crystal, space group, functional, formation energy from the elements [eV atom⁻¹]
MgTiB2O6, C2/c, r2SCAN+U, -2.90